GaMe3 adsorbed on hydroxylated monoclinic ZrO2(001), with 7.5 bridging OH per nm², coverage 0.93 per nm², intact
functional: RPBE-D3//r2SCAN+rVV10
remark: not checked against measurements
adsorption energy (negative if bound): -0.83 eV

Mo(C6H6)2 adsorbed on bare θ-TaN(0001), ending in Ta, adsorbed as the whole molecule, 1.12 per square nanometre
functional: vdW-DF2
remark: the same calculation in r2SCAN+rVV10 missed its lab check; partly dissociated, with a bond stretched by over 18%; the surface is metastable, as it has a lower form
adsorption energy (negative if bound): -2.67 eV